layer of atomic O on the Ir(111) surface, 5.2 O atoms/nm² by BEEF-vdW on rescaled rev-vdW-DF2 geometries (remark: the same calculation in rev-vdW-DF2 missed its lab check on pure metals) => mean adsorption energy per O atom (O taken from gaseous H2O minus H2, negative if exothermic) 0.74 eV